PBE+U gives Cs<sub>2</sub>Co<sub>3</sub>SnF<sub>12</sub> (R-3m, rhombohedral) a lattice constant a of 7.488 Å and a lattice constant c of 19.50 Å.
GGA-PBE gives Ti<sub>2</sub>Ru<sub>3</sub>Al<sub>3</sub> (P-4m2, tetragonal) (under biaxial strain of +0.8% in the (100) plane) a theoretical band gap of 0.0 eV.
HSEsol predicts that Pb<sub>2</sub>SnTiO<sub>6</sub> (Pmm2, orthorhombic) ([100]–[010] shear strain: +2.25%) has a theoretical band gap of 3.0 eV.
GGA-PBE gives Hf3SiO8 (P-43m) a formation energy of -3.3 eV per atom.